DFT results

- Pmc21 MgZnO2 doped with 2.6×10^21 cm^-3 Sb on Mg sites (12.5% substitution), ordered alloy, periodic neutral dopants, undoped r2SCAN lattice, site symmetry m, no SOC: DFT (r2SCAN) (remark: not checked against measurements; the host is distorted throughout the cell; another form is close in energy, and other methods may prefer it) theoretical lowest majority-spin in-gap impurity band centre, E − E_VBM 0.50 eV, theoretical low-energy edge of the first majority-channel impurity band in the forbidden gap, referenced to the valence band edge 0.23 eV, theoretical top of the lowest majority-spin impurity-derived gap band above Ev 0.60 eV, occupancy of the lowest majority-spin impurity band in the band gap 100 %, fraction on Sb of the lowest majority-spin impurity band in the gap 20 %, percentage of the lowest majority-spin in-gap impurity band on the neighbors of Sb 57 %